Compound	Space group	System	experiment	Functional	Remark	Result
Cd₄HgS₃Te₂	Cm, No. 8	-	-	PET-OMat-S (machine-learned potential)	-	Voigt–Reuss–Hill shear modulus 15.62 GPa; Young's modulus (Voigt–Reuss–Hill average) 41.87 GPa; Hill-averaged Poisson ratio 0.341; polycrystalline longitudinal sound velocity 3.410 km s⁻¹; transverse elastic wave velocity in the polycrystal 1.677 km s⁻¹; Debye temperature from elastic constants 180.5 K
ordered HfS₁.₂₅Te₀.₇₅	Pm, No. 6	neutral Hf-site vacancy (site 4 of 4), 24-atom simulation cell	-	r2SCAN+D3(BJ)	-	calculated largest gap near E_F 0.357 eV; calculated gap between the highest occupied and lowest unoccupied levels 0.357 eV
RuNi3Si8	Fmmm	neutral Si vacancy (site 1 of 2), 24-atom cell, from the pure elements	-	GGA-PBEsol	-	defect formation energy 2.07 eV
RbO₃	P2₁/c, No. 14	-	-	GGA-PBEsol	-	shortest interatomic contact 1.339 angstrom
RuPtO₄	P2₁/c, No. 14	neutral O-site vacancy (next to 2 Pt and 1 Ru), 24-atom cell, μ_i = μ_i(pure element)	-	optB88-vdW	doubtful: it includes the strain energy of another functional's geometry	defect formation energy 2.63 eV
BaSnO3	I4/mcm	N substituting for O (site 2 of 2), 1 in 18	undoped BaSnO3 (perovskite, Pm-3m): band gap = 3.1 eV	r2SCANh	doubtful	calculated largest gap near E_F 1.479 eV; calculated gap between the highest occupied and lowest unoccupied levels 1.479 eV
CaPt₂ZnSi	P4/nmm, No. 129	-	-	GAM	-	density of states within about 0.4 eV of the Fermi energy 0.470 states/eV per atom
rutile VO₂	P4₂/mnm, No. 136	-	-	HSEsol	-	density of states within about 0.4 eV of the Fermi energy 0.042 states/eV per atom; spin polarization ratio near the Fermi energy 99.76 %; largest atomic spin magnetic moment 0.884 Bohr magnetons